DFT results

With r2SCAN+U, we obtain for CuCdPtO4 (Imma) a volume of 12.2 Å³ per atom.